Simulation summary

1. Ag2Nb4O11 (R3c): r²SCAN formation energy -2.5 eV/atom
2. W3GeSi5 (Cm): PBE (remark: doubtful: it includes the strain energy of another functional's geometry) formation energy -0.2 eV/atom
3. SrSnO3 (Imma): TPSS (remark: doubtful: it includes the strain energy of another functional's geometry) formation energy -2.4 eV/atom
4. LuScSi2O7 (C2): r²SCAN (remark: doubtful: it includes the strain energy of another functional's geometry) formation energy -3.5 eV/atom
5. ordered Hf0.5Ti0.5WO4 (Pmmm): MS2 (remark: doubtful: it includes the strain energy of another functional's geometry) formation energy -2.5 eV/atom
6. Cs3Sb2I9 (P-3m1): PBE formation energy -1.1 eV/atom
7. ScAlO3 (C2/m): PBEsol (remark: doubtful: it includes the strain energy of another functional's geometry) formation energy -3.3 eV/atom
8. GeSb2Se2Te2 (R3m): LDA (remark: doubtful: it includes the strain energy of another functional's geometry) formation energy -0.1 eV/atom
9. Na2LiN3O6 (Imm2): SevenNet-l3i5 (machine-learned potential) formation energy -0.9 eV/atom
10. NiCuAl (P3m1): PBE (remark: doubtful: it includes the strain energy of another functional's geometry) formation energy -0.1 eV/atom
11. YAl5N6 (P2/m): PBEsol formation energy -1.3 eV/atom
12. ordered W0.5Mo0.5S1.5Se0.5 (Cm), isolated sheet, 1 ML: PBE (remark: doubtful: it includes the strain energy of another functional's geometry) formation energy -0.8 eV/atom
13. KYS2 (R-3m): r²SCAN formation energy -2.2 eV/atom
14. NaLi2S3 (Amm2): PBE+D3(BJ) (remark: doubtful: it includes the strain energy of another functional's geometry) formation energy -1.0 eV/atom
15. ordered Ge0.125Si0.875 (Cmm2): LDA (remark: doubtful: it includes the strain energy of another functional's geometry) formation energy 0.1 eV/atom
16. Y3C2Br (P-3m1): LDA formation energy -0.9 eV/atom